Computed values

*C$_2$H$_5$ → *C$_2$H$_4$ + *H over Ir(211) by non-spin-polarized r²SCAN+rVV10//rev-vdW-DF2 in VASP (remark: the same calculation in rev-vdW-DF2 missed its lab check; these minima needn't be the lowest) => activation barrier of the forward step, referenced to the local minimum just before the saddle point 0.208 eV, reverse barrier from the local minimum just after the transition state 0.963 eV
the reaction CH2NH2* → CH2NH* + H* on Mo(321) by non-spin-polarized r²SCAN+rVV10//rev-vdW-DF2 (remark: the same calculation in rev-vdW-DF2 missed its lab check; these minima needn't be the lowest) => activation barrier of the forward step, referenced to the local minimum just before the saddle point 1.011 eV, reverse barrier from the local minimum just after the transition state 0.814 eV
splitting of CHCHCC* into CCHCC* and H* on the PtSi(011) facet by non-spin-polarized r²SCAN+rVV10//rev-vdW-DF2 in VASP (remark: the same calculation in rev-vdW-DF2 missed its lab check; these minima needn't be the lowest) => activation barrier of the forward step, referenced to the local minimum just before the saddle point 1.685 eV, reverse barrier from the local minimum just after the transition state 1.231 eV
SiHCH$_3$(a) → CH$_3$(a) + SiH(a) at the NiSi(111) surface by non-spin-polarized r²SCAN+rVV10//rev-vdW-DF2 (remark: the same calculation in rev-vdW-DF2 missed its lab check; these minima needn't be the lowest) => activation barrier of the forward step, referenced to the local minimum just before the saddle point 0.696 eV, reverse barrier from the local minimum just after the transition state 0.734 eV
elementary step H$_2$O$_2$* → 2OH* on the Cu(111) surface by non-spin-polarized r²SCAN+rVV10//rev-vdW-DF2 (remark: the same calculation in rev-vdW-DF2 missed its lab check; these minima needn't be the lowest) => activation barrier of the forward step, referenced to the local minimum just before the saddle point 0.011 eV, reverse barrier from the local minimum just after the transition state 3.773 eV
the reaction CH3N(C)CH3* → CH3N(C)CH2* + H* on Ru(0001) by non-spin-polarized r²SCAN+rVV10//rev-vdW-DF2 in VASP (remark: the same calculation in rev-vdW-DF2 missed its lab check; these minima needn't be the lowest) => activation barrier of the forward step, referenced to the local minimum just before the saddle point 0.829 eV, reverse barrier from the local minimum just after the transition state 0.601 eV
the reaction CH3N* → CH2N* + H* on TiSi(210) by non-spin-polarized r²SCAN+rVV10//rev-vdW-DF2 in VASP (remark: the same calculation in rev-vdW-DF2 missed its lab check; these minima needn't be the lowest) => activation barrier of the forward step, referenced to the local minimum just before the saddle point 0.790 eV, reverse barrier from the local minimum just after the transition state 0.143 eV
elementary step NHNH* → 2NH* on the Rh(211) surface by non-spin-polarized r²SCAN+rVV10//rev-vdW-DF2 in VASP (remark: the same calculation in rev-vdW-DF2 missed its lab check; these minima needn't be the lowest) => activation barrier of the forward step, referenced to the local minimum just before the saddle point 0.479 eV, reverse barrier from the local minimum just after the transition state 1.326 eV